Calculated properties

With r²SCAN+rVV10//rev-vdW-DF2, we obtain for Mo(PF$_{3}$)$_{6}$ adsorbed on Mo(110) already carrying 4.6 H adatoms per square nanometre (surface cell area 1.75 nm²) (remark: the same calculation in rev-vdW-DF2 missed its lab check on clean surfaces; a ligand is bound by another atom than usual) an E$_{ad}$ (negative = bound) of -1.02 eV.